First-principles data

- HfZrO4 (space group Pc), fluorine–tantalum complex (FO–TaHf), polar orthorhombic phase, Hf and Zr in alternate (001) planes, charge -1, spin 1/2, on the O site with 2 Hf and 2 Zr at a mean 2.19 Å, about C1 symmetry, nucleus: Ta with 6 O at 1.99 to 2.42 Å and 1 Zr at 2.91 Å, part of the defect and with the most spin: DD-PBE0 on HSE06 geometries (remark: this charge is never the stable one) net spin on the atom (in its Voronoi cell) 0.563 electrons
- 4H-SiC (space group P63mc), scandium–fluorine complex (Sc_Si–F_i), 4H polytype, charge +1, spin 1/2, on the quasi-cubic site of Si, about Cs symmetry, nucleus: C with 4 Si at 1.87 to 1.90 Å, 2.75 Å from the atom with the most spin, mean of 2 alike: r²SCAN on HSE06 geometries net spin on the atom (in its Voronoi cell) 0.056 electrons
- c-Si, zinc–chromium complex (Zn_Si–Cr_i), charge 0, spin 2, about Cs symmetry, nucleus: Si with 4 Si at 2.33 to 2.41 Å and 1 Cr at 2.55 Å, 2.55 Å from the atom with the most spin: r²SCAN on HSE06 geometries net spin on the atom (in its Voronoi cell) 0.064 electrons
- polar orthorhombic HfO2 (space group Pca21), titanium–vacancy complex (TiHf–VO), charge -2, spin 1, on the O site with 4 Hf at a mean 2.18 Å, about C1 symmetry, nucleus: Hf with 6 O at 2.03 to 2.23 Å, 3.72 Å from the atom with the most spin: HSE06 hybrid DFT (remark: the electron may be partly the host's own) net spin on the atom (in its Voronoi cell) 0.019 electrons, net p spin on the atom (in its PAW sphere) 0.001 electrons, net d spin on the atom (in its PAW sphere) 0.006 electrons
- wurtzite AlN, magnesium–silicon complex (MgAl–SiAl), charge +1, spin 1/2, about C1 symmetry, nucleus: Al with 4 N at 1.89 to 1.90 Å, 2.87 Å from the atom with the most spin: HSE06 hybrid DFT net spin on the atom (in its Voronoi cell) -0.004 electrons, net s spin on the atom (in its PAW sphere) 0.001 electrons, net p spin on the atom (in its PAW sphere) -0.001 electrons, net d spin on the atom (in its PAW sphere) -0.001 electrons
- diamond-cubic Ge, iron in an interstitial position (Fe_i), at the measured lattice, charge +1, spin 3/2, about C3v symmetry, nucleus: Ge with 4 Ge at 2.44 to 2.49 Å and 1 Fe at 2.92 Å, 2.92 Å from the atom with the most spin, mean of 3 alike: DD-PBE0 on HSE06 geometries net spin on the atom (in its Voronoi cell) -0.014 electrons
- zinc-blende GaAs (space group F-43m), gallium–silicon complex (GaAs–SiAs), charge +1, spin 1, about Cs symmetry, nucleus: Si with 4 Ga at 2.36 to 2.45 Å, part of the defect, 4.05 Å from the atom with the most spin: DD-PBE0 on HSE06 geometries (remark: the ground state is unsure) net spin on the atom (in its Voronoi cell) 0.005 electrons
- zinc-blende GaP, cadmium–hydrogen complex (Cd_Ga–H_i), charge -1, spin 1/2, about C3v symmetry, nucleus: Ga with 4 P at 2.33 to 2.37 Å, 7.75 Å from the atom with the most spin, mean of 3 alike: PBEsol on HSE06 geometries (remark: this charge is never the stable one) net spin on the atom (in its Voronoi cell) 0.009 electrons
- hafnon (HfSiO4), aluminum–aluminum complex (AlSi–AlSi), charge -1, spin 1/2, about Cs symmetry, nucleus: Si with 4 O at 1.62 to 1.63 Å, 3.95 Å from the atom with the most spin: PBEsol on HSE06 geometries (remark: this charge is never the stable one) net spin on the atom (in its Voronoi cell) 0.000 electrons
- rutile (TiO2), aluminum–hydrogen complex (Al_Ti–H_i), charge -1, spin 1/2, about C1 symmetry, nucleus: Al with 6 O at 1.87 to 1.97 Å, part of the defect, 3.49 Å from the atom with the most spin: PBEsol on HSE06 geometries net spin on the atom (in its Voronoi cell) 0.000 electrons
- alpha-Al2O3 (space group R-3c), gallium–copper complex (Ga_Al–Cu_i), charge 0, spin 1/2, about C3 symmetry, nucleus: Cu with 1 Ga at 2.10 Å, 6 O at 2.12 to 2.17 Å and 1 Al at 2.28 Å, part of the defect, 2.1 Å from the atom with the most spin: HSE06 hybrid DFT (remark: this charge is never the stable one) net spin on the atom (in its Voronoi cell) 0.166 electrons, net s spin on the atom (in its PAW sphere) 0.038 electrons, net p spin on the atom (in its PAW sphere) 0.026 electrons, net d spin on the atom (in its PAW sphere) 0.060 electrons
- monoclinic ZrO2, carbon–hafnium complex (CO–HfZr), charge +1, spin 1/2, on the O site with 3 Zr at a mean 2.09 Å, about C1 symmetry, nucleus: O with 3 Zr at 2.05 to 2.15 Å, 2.75 Å from the atom with the most spin: r²SCAN on HSE06 geometries net spin on the atom (in its Voronoi cell) 0.031 electrons